First-principles data

cesium lithium tungstate (I4̄); HSE06; volume: 22 Å³/atom
Pd₃Te₈ (R3̄); HSE06 (remark: doubtful: it includes the strain energy of another functional's geometry); formation energy: -0.3 eV/atom
AgAuZnSiTe4 (I-4); PBEsol; elastic constant C44: 25.05 GPa; Poisson's ratio (Hill average): 0.354; longitudinal speed of sound in a polycrystal: 3.422 km/s; transverse speed of sound in a polycrystal: 1.625 km/s; elastic Debye temperature: 177.3 K
CoGeNi₃Si₃ (Pm), keeping the CoPt₃GeSi₃ lattice; r2SCAN+rVV10; density of states within about 0.2 eV of the Fermi level: 0.386 states/eV per atom